DFT results

- LaAgTeSe (space group R-3m): r2SCAN + SOC valence-band spin splitting 0.00 meV, α (VB spin splitting) 0.00 eV Å, SOC-induced conduction-band spin splitting 0.00 meV, CB spin-splitting coefficient α 0.00 eV Å
- LiZr2N3 (space group Immm, No. 71): r2SCAN + SOC valence-band spin splitting 0.00 meV, α (VB spin splitting) 0.00 eV Å, SOC-induced conduction-band spin splitting 0.00 meV, CB spin-splitting coefficient α 0.00 eV Å
- C8H9N3 (space group P21/c): r2SCAN + SOC valence-band spin splitting 0.00 meV, α (VB spin splitting) 0.00 eV Å, SOC-induced conduction-band spin splitting 0.00 meV, CB spin-splitting coefficient α 0.00 eV Å
- Cs5Rb3Br8 (space group R-3m): r2SCAN + SOC valence-band spin splitting 0.00 meV, α (VB spin splitting) 0.00 eV Å, SOC-induced conduction-band spin splitting 0.00 meV, CB spin-splitting coefficient α 0.00 eV Å
- FrPH (space group P1): r2SCAN + SOC valence-band spin splitting 58 meV, SOC-induced conduction-band spin splitting 7 meV
- FrCaI3 (space group P63/mmc): r2SCAN + SOC valence-band spin splitting 0.00 meV, α (VB spin splitting) 0.00 eV Å, SOC-induced conduction-band spin splitting 0.00 meV, CB spin-splitting coefficient α 0.00 eV Å
- CuI (space group P-3m1): r2SCAN + SOC valence-band spin splitting 0.00 meV, α (VB spin splitting) 0.00 eV Å, SOC-induced conduction-band spin splitting 0.00 meV, CB spin-splitting coefficient α 0.00 eV Å
- C5H6OS (space group P2_1/c, No. 14): r2SCAN + SOC valence-band spin splitting 0.00 meV, α (VB spin splitting) 0.00 eV Å, SOC-induced conduction-band spin splitting 0.00 meV, CB spin-splitting coefficient α 0.00 eV Å
- Na4B2O5 (space group C2/c): r2SCAN + SOC valence-band spin splitting 0.00 meV, α (VB spin splitting) 0.00 eV Å, SOC-induced conduction-band spin splitting 0.00 meV, CB spin-splitting coefficient α 0.00 eV Å
- Hf2Sb2S7 (space group Imm2): r2SCAN + SOC valence-band spin splitting 4 meV, SOC-induced conduction-band spin splitting 5 meV
- Ba2H3Br (space group P-3m1, No. 164): r2SCAN + SOC valence-band spin splitting 0.00 meV, α (VB spin splitting) 0.00 eV Å, SOC-induced conduction-band spin splitting 0.00 meV, CB spin-splitting coefficient α 0.00 eV Å
- MgC2 (magnesium acetylide) (space group P4_2/mnm, No. 136): r2SCAN + SOC valence-band spin splitting 0.00 meV, α (VB spin splitting) 0.00 eV Å, SOC-induced conduction-band spin splitting 0.00 meV, CB spin-splitting coefficient α 0.00 eV Å